Crystal  System  Theory  Remark  lg(r_net / s⁻¹) per site, competing pathways excluded, T = 150 °C  lg(r_net / s⁻¹) per site, competing pathways excluded, T = 250 °C  lg(r_net / s⁻¹) per site, competing pathways excluded, T = 350 °C
amorphous SiO2 surface bearing 4.1 OH groups per nm²  reaction O-[C3H9Si]* + SiH2(NEt2)2 → O-SiH2(NEt2)* + [C3H9Si]NEt2 (SiH2(NEt2)2 = bis(diethylamino)silane) at a full inhibitor layer of (dimethylamino)trimethylsilane (bound by SiMe3(NMe2) + H* → SiC3H9* + C2H7N; 2.8 per nm²), less one molecule per cell,, 1.45 nm² cell, gas at 10 Pa  transition-state theory on r2SCAN+rVV10  not checked against measurements; from a constrained structure, not a true saddle; one patch of a glass that a learned potential made; the slab has a lower form; with estimated vibrations  -21.5  -18.1  -15.8